Within DFT-r2SCAN, a self-trapped electron polaron in CuGa2AsS2 [I-4m2] (remark: no self-trapped carrier was found) is found to have a trapping energy E_trap of 0.00 eV.
A self-trapped hole in La2SiO5 [P21/c] was studied in DFT-r2SCAN, where its trapping energy E_trap equals 0.65 eV, its Et − Ev equals 1.66 eV, its lattice deformation energy equals 1.01 eV and its hopping barrier equals 0.09 eV.
A self-trapped hole (STH) in copper vanadium selenide Cu3VSe4 [P-43m] was studied in DFT-r2SCAN (remark: no self-trapped carrier was found), where its trapping energy E_trap equals 0.00 eV.
Within DFT-r2SCAN, a self-trapped hole (STH) in SrSi7N10 [Pc] is found to have a trapping energy E_trap of 0.60 eV, an Et − Ev of 1.67 eV and a lattice deformation energy of 1.07 eV.